Simulation summary

- gallium arsenide (GaAs), arsenic–gallium divacancy, charge -1, spin 1/2, about Cs symmetry, nucleus: As with 4 Ga at 2.45 to 2.46 Å, 6.22 Å from the atom with the most spin: PBEsol on HSE06 geometries (remark: this charge is never the stable one; the isotropic part lacks core polarization; in a test radical the isotropic part was over 25% off the all-electron value) isotropic ⁷⁵As hyperfine coupling a 35.5 MHz, axial ⁷⁵As hyperfine coupling b (A∥ = a + 2b) 5.05 MHz